Computed values

FeInV₂O₈ (space group C2/m, No. 12) | r²SCAN+U | density 4.35 g/cm³ | energy above competing phases 2 meV/atom
LaBi₈Fe₇(BO₃)₁₆ (space group P1̄, No. 2) | r²SCAN+U | shear modulus 59 GPa | Young's modulus 153 GPa